{"compound": "K2NaIrH6", "space_group": "Fm-3m", "method": "DFT-r2SCAN", "calculated bandgap energy [eV]": 2.9}
{"compound": "tetratantalum hafnium pentacarbide", "space_group": "I4/mmm", "method": "DFT-PBEsol", "calculated bandgap energy [eV]": 0.0}
{"compound": "Au4In3Sb3", "space_group": "P3m1", "system": "(11-20) surface plane, 4.6 Å film", "method": "DFT-PBEsol", "calculated bandgap energy [eV]": 0.0}
{"compound": "Mn2CoS5O", "space_group": "Cm", "method": "HSE12s", "calculated bandgap energy [eV]": 0.0}
{"compound": "MgAg3In3", "space_group": "R-3", "method": "optPBE-vdW", "calculated bandgap energy [eV]": 0.0}
{"compound": "Sc5BiTe4", "space_group": "Immm", "system": "(010) surface plane, 11.7 Å film", "method": "DFT-HSE06", "calculated bandgap energy [eV]": 0.0}
{"compound": "Ni3CN", "space_group": "Cmcm", "method": "PBEsol+DMFT", "calculated bandgap energy [eV]": 0.0}
{"compound": "Li3CuCl4", "space_group": "R3m", "system": "(11-20) surface plane, 7.6 Å film", "method": "HISS", "calculated bandgap energy [eV]": 4.9}